Simulation summary

BeAs (space group P2₁/m, No. 11)
functional: r²SCAN
net magnetic moment: 0.00 μB per atom

Cu₂Be (space group P3̄m1, No. 164)
functional: r²SCAN
net magnetic moment: 0.00 μB per atom